First-principles data

r2SCAN gives FeCoRuAl (space group F-43m) a reflectance (450 nm) of 56 %, a reflectance (550 nm) of 62 %, a reflectance (633 nm) of 58 % and a reflectance (650 nm) of 57 %.